Computed values

Crystal & Symmetry & Case & Method & Remark & Result \\
\hline
titanium nitride & Fm-3m, no. 225 & open step (edge ∥ [11-2]) on the (111) surface (N termination), monolayer-high unreconstructed step from the (243) vicinal surface, terrace width 8.9 Å, second most stable edge termination in PBEsol for μ midway between the elemental limits, lowest-coordinated edge atom N (CN 2), stoichiometric & DFT (PBEsol) & may include a rearrangement that the flat terrace's cell can't make & lowering of the step energy by relaxation (per period) -788 meV \\
nickel monosilicide & Pnma, no. 62 & one O atom captured by the Si monovacancy, O adjacent to 1 Si and 3 Ni & RPBE on rescaled r²SCAN geometries & not checked against measurements & binding energy of interstitial O to the vacancy (positive if they attract, without zero-point energy) 0.91 eV; binding energy of interstitial O to the vacancy (positive if they attract, with zero-point energy from r2SCAN) 0.91 eV \\